Computed values

Q: What does PBEsol give for AtCoO6Ra (space group P312)?
A: The theoretical minimum direct energy gap is 0.646 eV.